LiN3 [C2/m] by HSE06 => theoretical smallest direct gap 5.561 eV
orthorhombic Ga2Sb4N3As3 [Pmm2], on the lattice of Ga2Al4N3As3 by HSE06 => density of states within about 0.4 eV of the Fermi level 0.280 states/eV per atom
trigonal GeZr2S3Se3 [P3m1] by HSE06 => theoretical smallest direct gap 1.439 eV, hole mass (harmonic mean over directions) 0.327 m_e
Ni2In3 [P-3m1], +0.8% uniaxial strain along [11-20] by LDA => density of states within about 0.2 eV of the Fermi level 0.331 states/eV per atom, energy relative to the unstrained cell 0.477 meV/atom, uniaxial stress, positive in tension 0.982 GPa
tetragonal AgAuAl2Se4 [I-4] by HSE06 => theoretical band gap 1.68 eV
tetragonal ordered Sn0.5Ge0.5Se2 [I-4] by AFQMC => cohesive energy 3.314 eV/atom
V [Im-3m] by r2SCAN => density of states within about 0.4 eV of the Fermi level 1.611 states/eV per atom, Drude plasma energy (mean over directions) 8.229 eV, resistivity times mean free path, ρλ (mean over directions) 3.503 10⁻¹⁶ Ω m² [measured: plasma energy = 5.29 eV (from infrared Drude fit, optical)]
MgSn5 [Cmmm] by PET-OMat-S (machine-learned potential) => volume 26.7 Å³ per atom
monoclinic Hf3MoGa2 [P2/m] by r²SCAN+SOC => density of states within about 0.4 eV of the Fermi level 0.337 states/eV per atom
rhombohedral Ru2Rh [R32] by PBEsol => density of states within about 0.2 eV of the Fermi level 0.844 states/eV per atom, Drude plasma energy (mean over directions) 6.391 eV, Drude plasma energy (in the basal plane) 6.221 eV, Drude plasma energy (along c) 6.719 eV, resistivity times mean free path, ρλ (mean over directions) 6.705 10⁻¹⁶ Ω m², resistivity times mean free path, ρλ (in the basal plane) 7.261 10⁻¹⁶ Ω m²
rhombohedral ordered Cd0.25Zn0.75S0.25Te0.75 [R3m] by r2SCAN => lattice constant a 8.529 Å, lattice constant c 10.54 Å, density 5.429 g/cm³, mean distance to the nearest neighbour 2.516 Å
monoclinic TaV2N [C2/m] by LDA (remark: doubtful: it includes the strain energy of another functional's geometry) => energy of formation -0.93 eV per atom
PbWO3 [Pm-3m] by PET-MAD-S 1.6 (machine-learned potential) => volume 12.8 Å³ per atom
tetragonal ordered LiMg0.5Zn0.5Bi [P-4m2] by BLYP => shear modulus (Hill average) 17.94 GPa, Young's modulus (Hill average) 44.08 GPa, elastic constant C11 52.66 GPa, elastic constant C12 13.12 GPa, elastic constant C13 16.17 GPa, elastic constant C33 47.44 GPa
SrCaSn [F-43m] by PBEsol0 => lowest optical phonon at the zone centre (negative if imaginary) 124.6 cm⁻¹
monoclinic Cs2Na3LiBiAs [Pm] by LDA (remark: doubtful: the gap is so narrow that the bands may be crossed or inverted) => theoretical band gap 0.14 eV